First-principles data

Formula & Space group & Case & Method & Remark & Result \\
\hline
wurtzite Al0.67Sc0.33N with Ca on 4.17% of the cation sites and Hf on 4.17% of the cation sites & - & stress-free, one quasi-random Al28Sc16Hf2Ca2N48 cell & DFT-LDA & - & √(C33^D/ρ) 7.80 km s⁻¹ \\
gaseous Fe(chd)(CO)3⁺ & - & doublet, cation of: tricarbonyl(1,3-cyclohexadiene)iron & ωB97X-D3(BJ) & - & charge on the Fe atom from Hirshfeld population analysis (HPA) 0.09 e; Hirshfeld charge on the 1,3-cyclohexadiene ligand 0.50 e; lowest sum of C and O Hirshfeld charges within one carbonyl ligand 0.12 e; most positive carbonyl ligand charge (Hirshfeld) 0.15 e; Hirshfeld Nα − Nβ for the Fe atom 0.83; Hirshfeld spin population on the 1,3-cyclohexadiene ligand 0.11 \\
platinum dialuminide & Fm-3m, No. 225 & oxygen trapped by the platinum vacancy, nearest neighbors of O: 3 Al & r²SCAN & not checked against measurements; the lowest interstitial has a host atom off its site, which may take a high barrier to reach; in the undisturbed crystal it would dissolve less, bind to vacancies more strongly and perhaps move faster & interstitial O–vacancy binding energy without zero-point correction (positive = attractive) 1.80 eV; interstitial O–vacancy binding energy including zero-point energy (positive = attractive) 1.80 eV \\
nickel monoaluminide & Pm-3m, No. 221 & Fe_Ni at the (112) APB, R = 1/2[11-1] & r²SCAN & - & m_Fe at the fault-plane nearest site 2.28 μB; magnetic moment of the iron atom at a site remote from the fault plane 1.44 μB \\
SiH2I2 adsorbed on Si-terminated MnP-type RhSi(011) (axes b < a < c) precovered with 4.4 PF3 per nm² & - & periodic surface cell of 1.58 square nanometres & RPBE//rev-vdW-DF2 & the same calculation in rev-vdW-DF2 missed its lab check on clean surfaces; an adsorbed state may be short-lived; it may split as it lands; it binds differently on the clean surface & change in E_ads with respect to the pristine surface (positive = less strongly bound) -0.05 eV \\
amorphous phase of In-Ga-Zn-O with 5:1:6 cation stoichiometry & - & Zn atom (bonded to 4 O; 3.81 Å from the defect) at interstitial H (charge -1; as a hydroxyl; nearest metals In at 2.7 Å, Zn at 2.7 Å, Ga at 2.8 Å, Zn at 2.8 Å and Zn at 3.3 Å) & r²SCAN & such values missed their lab check; a learned potential made the glass; it may ionize in a larger cell; metals trap two of the electrons, and in HSE06 such forms are almost never as stable as charge +1 & ⁶⁷Zn C_Q 16.1 MHz; asymmetry parameter of the nuclear quadrupole interaction 0.23 \\
hydrogenated amorphous silicon carbonitride (SiCN:H) with 21% H (modelled as Si46N32C26H28) & - & reaction Si-C + HCl → Si-Cl + H-C of one molecule with one Si-C bond, lowest found in a search over such bonds & r2SCAN on r2SCAN+rVV10 geometries & the same calculation in r2SCAN+rVV10 missed its lab check on reaction energies; the glass is a bond-switching model; this glass's gap and easiest reactions may be those of defects; may be too high, as the bonds picked for it gave no value & E(product) − E(empty glass) − E(free molecule) -1.02 eV \\
cobalt metal & P63/mmc, No. 194 & F–vacancy complex, ferromagnetic, equilibrium vacancy concentration, p(F2) = 1 bar, assuming no compound formation & PBEsol on rescaled RPBE geometries & not checked against measurements & log10 of the fluorine solubility (atoms per host atom) at 100 °C -15.9; log10 of the fluorine solubility (atoms per host atom) at 400 °C -10.2; log10 of the fluorine solubility (atoms per host atom) at 800 °C -7.5 \\
intermediate of the gas-phase oxidative addition Ru(cod)(CO)2 + HCl → RuH(cod)Cl(CO)2 & - & singlet, with both the old and the new bonds; cod: 1,5-cyclooctadiene & PBE0-D3(BJ)//ωB97X-D3(BJ) & not checked against measurements & ΔH_298 with respect to the isolated reactants -29.5 kJ mol⁻¹ \\
gas-phase silylation NiCp(NO) + SiH4 → Ni(SiH3)(NO) + CpH & - & - & ωB97X-D3(BJ) & spin-contaminated & singlet TS entropy relative to isolated reactants (T = 298 K, p = 1 bar) -107.2 J/(mol K); ΔE_ZPE (singlet TS minus separated reactants) -6.2 kJ mol⁻¹ \\
bare Pd(111) & - & Cl atom (in Cl3Si; bonded to Si; one of 2 alike) of reacted SiCl4 (split into Cl3Si (on Pd) and Cl (on Pd)), coverage 0.95 per nm² & r2SCAN on r2SCAN+rVV10 geometries & other products may be lower & ground-state Bader charge of Cl -0.69 e; Bader atomic charge q(Cl) in the core-hole final state, hole charge counted -0.05 e; adsorbate Bader electron gain in the core-hole state (overstates charge transfer) 0.61 \\
Ca-doped zinc-blende Zn0.67Mg0.33O (16.7% of cations replaced) & - & zero external stress, random alloy modelled by one Zn24Mg16Ca8O48 SQS & r2SCAN+rVV10 & - & effective CN of Zn 4.0; average bond distance of Zn to its bonded neighbors 1.981 Å; effective CN of Mg 4.0; average bond distance of Mg to its bonded neighbors 1.969 Å; effective CN of Ca 4.0; average bond distance of Ca to its bonded neighbors 2.202 Å \\